Compound  Symmetry  System  Method  Remark  Calculated largest eigenvalue gap in the neighborhood of the Fermi level [eV]  Calculated energy separation between the highest filled and lowest empty states [eV]
AlSCl  P21/m  neutral Cl interstitial, 48-atom cell  optB86b-vdW  doubtful  3.415  0.000